DFT results

compound  symmetry  case  functional  result  measured
BaZnO2(100) surface  Pna2_1, No. 33  thickness t = 6.3 Å  DFT (PBEsol)  EA 1.30 eV  -
anatase TiO2  I41/amd  (101) surface, 3.5 Å film  HSE06 hybrid DFT  surface energy γ 0.45 J/m2  TiO2 (anatase, I41/amd): mean surface energy 0.7 J/m²